According to DFT-LDA, Nb3As3I2Br in Cm (remark: doubtful: it includes the strain energy of another functional's geometry) has an alloy formation enthalpy from the Cm parent compounds NbAsI and NbAsBr of 18.75 meV atom⁻¹.